Calculated properties

Crystal	Space group	Case	Theory	Remark	Conduction-band effective mass [mₑ]
κ-Al2O3	-	+2% equibiaxial strain in (001), other strain components zero	DFT-PBEsol	-	0.35
Hf2PtS8Sn	P2/m	-2.4% uniaxial deformation along [100], cell otherwise fixed	PBE+D3(BJ)	-	0.45
cubic Br3CsPb	Pm-3m	-	GLLB-SC	-	0.25
O3SiZn	C2/m	ε_[010] = +1%, uniaxial	DFT (LDA)	-	0.34
SnSi3C4	P-43m	-	DFT-PBE	-	0.56
SnZnO2	P4mm	-	LDA (VWN)	doubtful	0.33
MnO3Zr	R3c	-	DFT-r2SCAN	not the ground state	2.17
MoSeTe	P-6m2	-	DFT (LDA)	-	0.72